Simulation summary

| crystal | symmetry | case | theory | result | observed |
|---|---|---|---|---|---|
| Y₃NiB₅C₂ | Cmcm, No. 63 | - | PBE | unit-cell edge length a 3.551 angstrom; b-axis length 15.20 angstrom; unit-cell parameter c 9.004 angstrom | - |
| Mn6IrNiN2 | P4/mmm | - | LDA | unit-cell edge length a 3.657 angstrom; unit-cell parameter c 7.304 angstrom; mass density 10.35 g/cc; mean NN distance 1.972 angstrom; shortest Ni nearest-neighbour distance 2.586 angstrom; longest Ni bond length in the first coordination shell 2.590 angstrom | - |
| LaBi₂AlO₆ | R3, No. 146 | at 7.5 GPa | PBEsol | unit-cell edge length a 5.784 angstrom; unit-cell parameter c 13.67 angstrom; mass density 8.550 g/cc; mean NN distance 2.038 angstrom; first-shell ⟨d⟩ at the Bi site 2.344 angstrom | - |
| Ga₃Sn | Cm, No. 8 | - | PBEsol | unit-cell edge length a 7.612 angstrom; b-axis length 5.101 angstrom; unit-cell parameter c 4.477 angstrom; mass density 6.265 g/cc; mean NN distance 2.547 angstrom; cell angle beta (conventional cell) 91.15 degrees | - |
| Cd₃GeS₄ | R3m, No. 160 | - | r2SCAN | unit-cell edge length a 7.718 angstrom; unit-cell parameter c 9.563 angstrom; mass density 5.433 g/cc; mean NN distance 2.565 angstrom | - |
| MgMnSe₂ | P4̄m2, No. 115 | - | PBE | unit-cell edge length a 4.176 angstrom; unit-cell parameter c 5.910 angstrom; mass density 3.821 g/cc; mean NN distance 2.543 angstrom; shortest Se nearest-neighbour distance 2.527 angstrom; longest Se bond length in the first coordination shell 2.590 angstrom | - |
| cubic CsPbBr3 | Pm-3m | - | PBEsol | unit-cell edge length a 5.878 angstrom; mass density 4.741 g/cc; mean NN distance 3.182 angstrom; shortest Cs nearest-neighbour distance 4.156 angstrom; longest Cs bond length in the first coordination shell 4.156 angstrom | a = 5.874 Å (cubic perovskite); CsPbBr3 (orthorhombic, Pnma): density 4.86 g/cm³ |
| WRh₃ | P6₃/mmc, No. 194 | -2% biaxial strain in the (0001) plane | PBE | unit-cell edge length a 5.395 angstrom; unit-cell parameter c 4.437 angstrom; mass density 14.63 g/cc; mean NN distance 2.695 angstrom; shortest W nearest-neighbour distance 2.697 angstrom; longest W bond length in the first coordination shell 2.712 angstrom | WRh3 (ε', D019 Ni3Sn-type, P63/mmc): a = 5.453, c = 4.35 Å |